HSE06 (partly with r²SCAN force constants) + T-matrix and Boltzmann transport predicts that Na_C in 3C-SiC (F-43m) (1E20 defects/cm3, defect charge +2 e, 1 unpaired e⁻, Na relaxed away from the ideal site, free-carrier scattering not included) (remark: the same calculation in r2SCAN missed its lab check on dopants that give free carriers; leaves out scattering by the defect's spin or reorientation; from a small supercell, whose images affect the defect strongly; rough, as an atom is too loosely held to be harmonic) has a mean phonon-defect scattering rate from the mass change alone (2 THz) of 0.010 ns⁻¹, a mean phonon-defect scattering rate from the mass change alone (3 THz) of 0.055 ns⁻¹, a mean phonon-defect scattering rate from the mass change alone (4 THz) of 0.19 ns⁻¹, a mean phonon-defect scattering rate from the mass change alone (6 THz) of 1.3 ns⁻¹, a mean phonon-defect scattering rate from the mass change alone (8 THz) of 6.9 ns⁻¹ and a mean phonon-defect scattering rate from the mass change alone (12 THz) of 6.3 ns⁻¹.
B3LYP-D4/C-PCM gives the first transition state in the aqueous oxidation of the Si-Si bond of SiH2(SiH3)-SiH3 (a cluster model of silicon) by HO2⁻ (2 further explicit waters, etchant at 1 mol/L, multistep oxidation; at this point: Si-O forms) (remark: the vibrations don't confirm a saddle) a Si-Si distance (bond to the leaving group) of 2.337 Å and a magnitude of the imaginary frequency of 25 cm-1.
HSE06 on r²SCAN geometries gives B_i at the Frank partial (vacancy type) in Si (Fd-3m) (Burgers vector 1/3⟨111⟩, line along ⟨110⟩, fault plane (111), core structure: 5/7 ring, with every atom fourfold, one defect per 15.4 Å of line) (remark: the same calculation in r2SCAN missed its lab check) a binding energy to the dislocation (positive if they attract, Fermi level at mid-gap, charge -1 at the core and +1 in the bulk) of 2.24 eV, a binding energy to the dislocation (positive if they attract, charge +1) of 1.87 eV and a binding energy to the dislocation (positive if they attract, charge -1) of 2.88 eV.
HSE06 ΔSCF on r²SCAN+rVV10 geometries predicts that a C atom (in C12H33N4Zr; bonded to 3 H and N; C-N 1.45 Å) of reacted Zr(NEtMe)4 (turned into C12H33N4Zr (with H from the slab, on O)) on β-Si3N4(0001) with 6.0 OH and 6.0 NH per nm² (coverage 0.67 per nm²) (remark: not checked against measurements; the surface is metastable, as it has a lower form; other products may be lower) has a core-level C 1s binding-energy shift (relative to C bonded to 3 H and N in gaseous Zr(NEtMe)4, a mean over 4 such atoms) of -0.27 eV.
B3LYP-D4/C-PCM predicts that TS1 of In-O bond cleavage in the In2O3 cluster model InCl2(H2O)-OIn(OH)2(H2O) by H2O2 in water, with the O-O bond of H2O2 retained (3 further explicit waters, etchant at 1 mol/L, a path on which the metal first binds the new group; at this point: In-O forms) has a In-O distance (bond to the leaving group) of 2.163 Å, a magnitude of the imaginary frequency of 91 cm-1, a In-O distance (forming bond) of 2.968 Å and an angle between the forming bond and the bond to the leaving group of 83 degrees.
B3LYP-D4/C-PCM with no outer waters gives the [Zr(C4H5NO4)(OH)2(H2O)2] species in an aqueous medium (distorted pentagonal bipyramidal, singlet, ligand bound by 1 amine N and 2 carboxyl O; ligand, in any protonation state: L-aspartate) a O-H bond length of the most positive H of 0.972 Å, a zero-point energy of 463.0 kJ/mol and a coordination number of Zr of 7.
collision-limit rate theory on CCSD(T)//ωB97X-D3(BJ) gives the protonolysis reaction Al(NH2)F2(g) + NH3(g) → Al(NH2)2F(g) + HF(g) (remark: the same calculation in ωB97M-V missed its lab check on rates; no saddle was found, and the real rate may be far lower; the pair may be trapped as a complex) a log10 of an upper bound on the rate constant in cm³ molecule⁻¹ s⁻¹ (100 °C, high-pressure limit) of -22.3, a log10 of an upper bound on the rate constant in cm³ molecule⁻¹ s⁻¹ (200 °C, high-pressure limit) of -19.5, a log10 of an upper bound on the rate constant in cm³ molecule⁻¹ s⁻¹ (300 °C, high-pressure limit) of -17.6 and a log10 of an upper bound on the rate constant in cm³ molecule⁻¹ s⁻¹ (400 °C, high-pressure limit) of -16.3.
r²SCAN with half a core hole predicts that an O atom (neighbours In at 2.09 Å (which has 5 O), In at 2.18 Å (6 O), In at 2.22 Å (6 O), In at 2.27 Å (6 O)) in am-In2O3 (defect-free quenched configuration #7, spectral broadening 1 eV, measured ZnO peak used as the energy calibration standard) (remark: not checked against measurements; a learned potential made the glass) has a peak cross-section of the O K-edge absorption (1st of 2 peaks) of 1.22 Mb and a peak cross-section of the O K-edge absorption (2nd of 2 peaks) of 1.10 Mb.
LAK on r²SCAN geometries gives an O atom (bonded to 2 Ga and 1 Zn; 3.10 Å from the defect) at an O vacancy (charge 0; the missing O was bonded to 3 Ga; nearest metals Ga at 1.5 Å, Ga at 1.6 Å, Ga at 2.6 Å, Ga at 3.5 Å and Zn at 3.5 Å) in amorphous phase of In-Ga-Zn-O with 1:4:1 cation stoichiometry (remark: such values missed their lab check; a learned potential made the glass) a quadrupole coupling C_Q of ¹⁷O of 4.14 MHz.
r2SCAN gives a Ga atom (bonded to 4 O at 1.80 to 1.86 Å) (the lower in coupling of 2 such) in amorphous phase of In-Ga-Zn-O with 2:3:1 cation stoichiometry (melt-quench model no. 7, without defects) (remark: such values missed their lab check; a learned potential made the glass) a quadrupole coupling C_Q of ⁷¹Ga of -8.9 MHz and a field-gradient asymmetry η of 0.49.
transition-state theory on r²SCAN+rVV10 gives a single Ag atom adsorbed on monolayer hexagonal BN (remark: this method missed its lab check on barriers; the search for paths was incomplete; the prefactor is assumed, and may be tenfold off; only a scale, as the barrier is under 3 kT) a rate per path of hopping in the easiest direction (25 °C) of 5.1e+12 s⁻¹, a rate per path of hopping in the easiest direction (100 °C) of 6.7e+12 s⁻¹, a rate per path of hopping in the easiest direction (250 °C) of 9.8e+12 s⁻¹ and a rate per path of hopping in the easiest direction (400 °C) of 1.3e+13 s⁻¹.
r2SCAN predicts that an O atom (bonded to 2 In and 1 Ga; 3.88 Å from the defect) at interstitial H (charge +1; as a hydroxyl; nearest metals Ga at 2.5 Å, In at 2.9 Å, In at 2.9 Å, Ga at 3.0 Å and Ga at 3.2 Å) in amorphous oxide of In and Ga in the atomic ratio 1:2 (remark: not checked against measurements; a learned potential made the glass; the structure isn't a minimum in HSE06; without the cell's charged background, about 0.2 eV higher per unit of positive charge; with the core hole its sign may differ) has an initial-state O 1s binding-energy shift (relative to its element's mean in the defect-free film) of -0.08 eV and an initial-state O 1s binding-energy shift (relative to the same atom without the defect) of 0.04 eV.
PBEsol gives Ag diffusion along the coincidence interface of Cu(111) with Ta-terminated trigonal Ta2N(0001) (13:9 coincidence cell, rotation angle 13.9°, Ta2N strained by -1.2% and -1.2%) (remark: the same calculation in r2SCAN missed its lab check; an idealized interface) an energy of the substitutional Ag above the most stable state of Ag there of 0.00 eV and an energy of the pair of substitutional Ag and a vacancy on Cu sites above the most stable state of Ag there of 0.30 eV.
r²SCAN with a full core hole predicts that an O atom (neighbours Ga at 1.88 Å (which has 4 O), Zn at 1.98 Å (4 O), Zn at 2.00 Å (4 O), Zn at 2.04 Å (4 O)) in amorphous oxide of Ga and Zn in the atomic ratio 1:2 (defect-free quenched configuration #6, spectral broadening 1 eV, measured ZnO peak used as the energy calibration standard) (remark: such values missed their lab check; a learned potential made the glass) has an onset of the O K-edge absorption (where the cross-section reaches 0.25 Mb) of 533.05 eV, a centroid of the O K-edge absorption (over 528 to 548 eV) of 538.51 eV, a peak energy of the O K-edge absorption (1st of 3 peaks) of 535.0 eV, a peak energy of the O K-edge absorption (2nd of 3 peaks) of 536.8 eV and a peak energy of the O K-edge absorption (3rd of 3 peaks) of 546.7 eV.
LAK on r²SCAN geometries predicts that an O atom (bonded to 3 In and 1 Ga; 3.32 Å from the defect) at interstitial H (charge +1; as a hydroxyl; nearest metals In at 2.7 Å, In at 2.7 Å, In at 2.8 Å, Ga at 3.1 Å and In at 3.5 Å) in amorphous In-Ga oxide (In:Ga = 3:1) (remark: such values missed their lab check; a learned potential made the glass) has a quadrupole coupling C_Q of ¹⁷O of 2.62 MHz.
PBEsol on HSE06 geometries predicts that Be on Al's site next to a vacancy of N in wurtzite AlN (P63mc) (charge -1, spin 1/2, about Cs symmetry) has a net spin on all the Al atoms of 0.70 electrons, a net spin on all the Be atoms of 0.01 electrons and a net spin on all the N atoms of 0.29 electrons.
PBEsol gives diffusion of the interstitial N along the coincidence interface of Al3Sc(111) with N-terminated WC-type TaN(0001) (1:4 coincidence cell, rotation angle 0°, TaN strained by -1.6% and -1.6%) (remark: the same calculation in r2SCAN missed its lab check; an idealized interface) a segregation energy from the same defect in bulk Al3Sc (negative if bound) of -0.08 eV.
G0W0@ωB97X-D3(BJ)//ωB97X-D3(BJ) gives gaseous SeMe(tBu) (name: (tert-butyl)(methyl)selenium) a binding energy of occupied level 7 (counted from the highest, with levels of like energy grouped) of 14.3 eV, a binding energy of occupied level 8 (counted from the highest, with levels of like energy grouped) of 14.8 eV, a binding energy of occupied level 9 (counted from the highest, with levels of like energy grouped) of 15.3 eV, a binding energy of occupied level 10 (counted from the highest, with levels of like energy grouped) of 15.7 eV and a binding energy of occupied level 11 (counted from the highest, with levels of like energy grouped) of 17.8 eV.
ωB97M-V/SMD//B3LYP-D4 predicts that the intermediate in the aqueous cleavage of the Ge-Si bond of Ge(SiH3)3-SiH3 (a cluster model of SiGe) by OH⁻ with N(CH3)4⁺ (3 further explicit waters, etchant at 1 mol/L, its parts already together, direct path with no adduct; at this point: with the bond broken and a new group on the center) has a Ge-Si Wiberg bond order (bond to the leaving group) of 0.03, an intrinsic atomic orbital charge on the central Ge of 0.28 e, an intrinsic atomic orbital charge on the leaving Si of -0.28 e and a Ge-O Wiberg bond order (new bond) of 0.71.
transition-state theory on rev-vdW-DF2 with r²SCAN+rVV10's prefactor predicts that a single Os adatom on bare NiSi(010), in the setting Pnma, whose b is the shortest axis (remark: the same calculation in r2SCAN+rVV10 missed its lab check on barriers; the thin slab distorts; the surface is metastable, as it has a lower form; the prefactor is assumed, and may be tenfold off) has a rate per path of hopping in the easiest direction (25 °C) of 1.6e-11 s⁻¹, a rate per path of hopping in the easiest direction (100 °C) of 8.5e-07 s⁻¹, a rate per path of hopping in the easiest direction (250 °C) of 0.20 s⁻¹ and a rate per path of hopping in the easiest direction (400 °C) of 200 s⁻¹.
rev-vdW-DF2 gives the reaction Pt(CH3)2(Cp)* → Pt(CH3)2* + (Cp)* on Pt(111) (remark: this method puts whole depositions too far uphill; an adsorbate's ring lies on the surface, and has nearly left its metal) a reaction energy (each species adsorbed separately) of -0.40 eV.
r²SCAN-D4//ωB97X-D3(BJ) predicts that the gas-phase reaction of Al(CH3)2Cl with CH3CH(CH3)OH to form Al(CH3CH(CH3)O)(CH3)Cl by proton transfer and CH4 elimination has a reaction enthalpy at 298 K of -143.9 kJ/mol.
r²SCAN+rVV10 gives Br/Nb(110) with 6.5 Br atoms nm⁻² adsorbed on the originally clean surface (surface unit cell of 0.92 nm²) a number of broken back bonds in the cell of 0.
HSE06 on r²SCAN+rVV10 geometries gives wurtzite-type ZnO with sodium substituted on 16.7% and indium on 16.7% of the cation sites (σ = 0, Zn32Na8In8O48 SQS (one configuration), homogeneous P reversal, wurtzite → h-BN-like → inverted wurtzite) a calculated band gap (at the transition state) of 1.77 eV.
DD-PBE0 on r²SCAN geometries gives a single Sb impurity in hydrogenated a-SiC with 42% H (q = 0, average of the lowest-energy sites of the cells) (remark: not checked against measurements; the glass is a bond-switching model) a solution energy (against a free Sb atom) of -0.55 eV.
harmonic transition-state theory on r²SCAN+rVV10//rev-vdW-DF2 predicts that the reaction BH2* → BH* + H* on Rh(100) (remark: the same calculation in rev-vdW-DF2 missed its lab check on barriers) has a log10 of the forward rate constant in s⁻¹ (200 °C) of 11.4, a log10 of the forward rate constant in s⁻¹ (300 °C) of 11.8, a log10 of the forward rate constant in s⁻¹ (400 °C) of 12.1 and a log10 of the backward rate constant in s⁻¹ (300 °C, per site at unit coverages) of 9.8.
r²SCAN+rVV10 predicts that the reaction SiH2(NHtBu)2 → SiH2(NHtBu)* + NHtBu* (dissociative adsorption) on bare TiN(100) (1.16 nm² cell) (remark: its electronic state is in doubt; the saddle may be that of another motion) has a zero-point correction to the activation barrier (from the adsorbed state) of -0.07 eV and a zero-point correction to the transition-state energy (relative to the separated reactants) of -0.01 eV.
ωB97X-D3(BJ) predicts that the gas-phase abstraction MoH2(EtCp)2 + CH3 → MoH(EtCp)2 + CH4 has a Mo-H distance (reacting bond in the first reactant) of 1.67 Å, a Mo-H Mayer bond order (reacting bond in the first reactant) of 0.84 and a Hirshfeld charge on the Mo in the first reactant of 0.35 e.
PBEsol predicts that the band of the rock of CH3 bonded to Si (mixed with the antisymmetric Si-C stretch of CH3 bonded to Si; the lower in wavenumber of 2 such; 2 modes per cell) at the reacting site after the step O-H* + SiMe3(NMe2) → O-SiMe3* + HNMe2 on hydroxylated m-HfO2(-111) with 2.3 terminal and 2.3 bridging OH groups per nm² (1.3 nm² supercell) (remark: not checked against measurements; the product may have lower forms) has an infrared intensity (per cell, field normal to the surface) of 2.1 km/mol.
HSE06 ΔSCF predicts that an N atom (bonded to 4 Ga at 1.87 to 2.02 Å; 3.2 Å from the defect's centre; 5.9 Å into the GaN from the interface at the N face (000-1) of GaN) at an N vacancy (charge +3; 6.0 Å into the GaN from the interface at the N face (000-1) of GaN) in a stack of Si3N4 on polar GaN surfaces (remark: atoms' shifts narrowly missed their lab check; one small model of the interface) has a core-level N 1s binding-energy shift (relative to the mean line inside the GaN without the defect) of 1.42 eV.
r²SCAN molecular dynamics gives one impact of a neutral 25 eV Xe atom on bare (110) face of Mo (normal incidence, impact parameters 0.87 Å to top-layer Mo and 0.84 Å to Mo at depth 2.1 Å, slab at 0 K, depth measured from the topmost host atom, positive inward) (remark: one trajectory, not a mean) a gain in potential energy (at 60.9 fs) of 8.43 eV, a gain in potential energy (at 104.4 fs) of 14.26 eV, a gain in potential energy (at 187.6 fs) of 14.19 eV, a gain in potential energy (at 271.6 fs) of 7.44 eV, a gain in potential energy (at 349.6 fs) of 6.71 eV and a gain in potential energy (at 421.6 fs) of 6.34 eV.
r²SCAN on HSE06 geometries predicts that N on As's site next to Se on As's site in zinc-blende GaAs (F-43m) (charge 0, spin 1/2, about Cs symmetry, nucleus: Ga with 4 As at 2.45 to 2.47 Å, 7.61 Å from the atom with the most spin, mean of 2 alike) (remark: this charge is never the stable one; the cell is far too small for this state) has a net spin on the atom (in its Voronoi cell) of 0.016 electrons.